- wurtzite GaN (P63mc), Al on Ga's site next to a vacancy of Ga, charge -2, spin 1/2, about C1 symmetry, nucleus: N with 4 Ga at 1.95 to 1.97 Å, 2.97 Å from the atom with the most spin: HSE06 isotropic part of the nitrogen-14 hyperfine tensor 5.03 MHz, ¹⁴N anisotropic hyperfine constant b (A∥ = a + 2b) 1.96 MHz, e²Qq/h (¹⁴N) -0.08 MHz, spin density integrated over the atom's Voronoi cell 0.034 electrons, atomic s spin population ρs (PAW sphere) 0.002 electrons, p-orbital spin population in the atom's PAW sphere 0.025 electrons